Calculations on CaZnGa in P63/mmc, #194 with DFT-PBEsol yield a density of 4.730 g/cc, a ⟨dNN⟩ of 2.751 Å, an a of 4.435 Å, a c of 7.222 Å and a mean Ga-site bond distance (CN = 3) of 2.560 Å. With HSE06+D3(BJ), we obtain for rhombohedral bismuth selenide (uniaxial strain ε = -1.2% along [11-20]) a calculated electronic band gap of 0.59 eV. As measured, unstrained Bi2Se3 (tetradymite, R-3m) has a band gap of 0.27 eV (298 K).